First-principles data

lanthanum rhodium gallium germanide (LaRh₂GaGe) (I4mm, no. 107) by HSE06 → DOS near EF (about ±0.4 eV) 0.380 states/eV per atom
KNi2Se2 (I4/mmm) by PBEsol → DOS near EF (about ±0.4 eV) 1.087 states/eV per atom
W-Mo-Ir-Cu compound W₅MoIr₅Cu (Pm, no. 6), neutral iridium antisite on the tungsten site (Ir(W)) (site 3 of 5), cell size N_atoms = 24 by r2SCAN → DOS near EF (about ±0.4 eV) 0.583 states/eV per atom
Mg-Y-Pt compound Mg₄YPt₂ (P4₂/mnm, no. 136), neutral boron in an interstitial position (Bᵢ), cell size N_atoms = 28 by AM05 → DOS near EF (about ±0.4 eV) 0.497 states/eV per atom